DFT results

Formula	Symmetry	Method	Field gradient Vzz (Ta) [×10²¹ V/m²]	Field gradient's asymmetry (Ta)	Quadrupole coupling size (Ta) [MHz]	Highest NQR line (Ta) [MHz]	Field gradient Vzz (Si) [×10²¹ V/m²]	Field gradient's asymmetry (Si)
orthorhombic TaSi	No. 71	DFT-r2SCAN	10.9	0.89	833	163	-3.11	0.49